Compound	Space group	System	Theory	Remark	Formation energy [eV/atom]
LaInZnTe3	P2_1/m	-	vdW-DF2	doubtful: it includes the strain energy of another functional's geometry	-0.80
NiPt3Cu12	Im-3m	-	DFT-PBEsol	-	-0.09
Sc4Ni8Pt8ZnAu3	Fmm2	-	DFT-HSE06	doubtful: it includes the strain energy of another functional's geometry	-0.61
Hf2RuZn	P4/mmm	-	DFT (LDA)	doubtful: it includes the strain energy of another functional's geometry	-0.46
Sr2PdGa10	I4/mmm	-	DFT-HSE06	doubtful: it includes the strain energy of another functional's geometry	-0.48
Ga2AlNAs2	P3m1	-	DFT-PBEsol	-	-0.18
Mn3Co3Si2	R3m	-	DFT-PBEsol	-	-0.44
Ca2PdH4	I4/mmm	-	PET-OMAD-S (machine-learned potential)	-	-0.60
CoGa2	I4/mmm	-	TM	doubtful: it includes the strain energy of another functional's geometry	-0.22
Mg2ZnHgSe2Te2	Amm2	-	DFT (LDA)	doubtful: it includes the strain energy of another functional's geometry	-0.66
Ti2Mo3S10	Cm	two-dimensional (2D) nanosheet, 1L	DFT-r2SCAN	doubtful: it includes the strain energy of another functional's geometry	-1.10
Sc3Ir2Ni	P4/mmm	-	WC	doubtful: it includes the strain energy of another functional's geometry	-0.86